Calculated properties

When CoB2O4 in Pc is calculated with DFT-r2SCAN, the largest atom-resolved magnetic moment is 2.47 μ_B, the magnetization is 0.00 T and the ferromagnetic stabilization energy relative to the lowest competing magnetic order is -12.2 meV per magnetic atom.
When La2O2Te in I4/mmm, No. 139 is calculated with DFT-r2SCAN, the magnetic moment per atom is 0.00 Bohr magnetons per atom.
When OsLa6NaI12 in R-3, No. 148 is calculated with r²SCAN+rVV10, the mass density is 5.16 g/cm^3, the ΔE vs. competing phases is -14 meV/atom and the cohesion energy is 4.18 eV per atom.
We ran r²SCAN+D4 on IrTeCl in Pnma and found that its mass density is 8.55 g/cm^3.